Calculated properties

Q: What does r2SCAN+rVV10 give for MgBeTe2 (I-42d) (temperature: 300)?
A: The phonon thermal conductivity along the c axis at 300 K from r2SCAN Boltzmann transport calculations is 14.17 W m⁻¹ K⁻¹.

Task: estimate the DFT (r2SCAN) result for TaPtAl (F-43m) (temperature: 300).
Answer: phonon thermal conductivity along the c axis at 300 K from r2SCAN Boltzmann transport calculations 57.91 W m⁻¹ K⁻¹

Q: What does DFT (r2SCAN) give for RuTe2 (P-31m) (temperature: 300)?
A: The phonon thermal conductivity along the c axis at 300 K from r2SCAN Boltzmann transport calculations is 10.47 W m⁻¹ K⁻¹ and the r2SCAN gain in phonon thermal conductivity at 300 K with all elements monoisotopic is 7.3 %.

Task: estimate the DFT (r2SCAN) result for RbTaN2 (Pna21) (temperature: 300).
Answer: phonon thermal conductivity along the c axis at 300 K from r2SCAN Boltzmann transport calculations 1.57 W m⁻¹ K⁻¹